Calculated properties

L1₂-ordered AgPt3, Zr_Ag defect, substituted fraction x = 1/8 by BEEF-vdW → near-Fermi-level density of states (DOS, window half-width ≈ 0.4 eV) 0.855 states/eV per atom
TiZn (P4/mmm), Mn substituting for Ti, 1 in 16 by GGA-PBEsol → near-Fermi-level density of states (DOS, window half-width ≈ 0.4 eV) 0.964 states/eV per atom, degree of spin polarisation around E_F 0.22 %, M_tot per cell 0.267 μ_B, largest on-site spin moment 1.423 μ_B
Sn3Pd2Mg8 (Cmmm), V_Mg (q = 0) defect (7-fold site), 26-atom simulation cell by LDA → near-Fermi-level density of states (DOS, window half-width ≈ 0.4 eV) 0.329 states/eV per atom
Ni3TiCa2As4 (C222), P_As defect (site 2 of 3), substituted fraction x = 1/12 by HSE06 → near-Fermi-level density of states (DOS, window half-width ≈ 0.4 eV) 0.324 states/eV per atom
Ti3Si2 (P4/mbm), Mn_Ti defect (4-fold site), substituted fraction x = 1/18 by HSE06 → near-Fermi-level density of states (DOS, window half-width ≈ 0.4 eV) 0.500 states/eV per atom, degree of spin polarisation around E_F 2.93 %, M_tot per cell 2.321 μ_B, largest on-site spin moment 4.106 μ_B
Sc7Ge2Te2 (Imm2) by GGA-PBEsol → near-Fermi-level density of states (DOS, window half-width ≈ 0.4 eV) 1.021 states/eV per atom
In2Ti5 (C2/m) by WC → near-Fermi-level density of states (DOS, window half-width ≈ 0.4 eV) 1.174 states/eV per atom
Bi2SnY4 (I-42d) by HSE06 → near-Fermi-level density of states (DOS, window half-width ≈ 0.4 eV) 0.806 states/eV per atom